Calculated properties

crystal; symmetry; method; result
K3AuS2; R-3c; r²SCAN+D3(BJ)-ATM; me* 0.54 m0
FePt2Ni; No. 123; MACE-MPA-0 (machine-learned potential); formation energy -0.2 eV per atom
Ni3In; Pm-3m; HSE06; atomic volume 13 Å3/atom
AgZrZn2; No. 123; LDA; "density of states N(E) averaged over approximately EF ± 0.2 eV 0.564 states/eV per atom; avg. Fermi velocity vF 5.718 10⁵ m/s"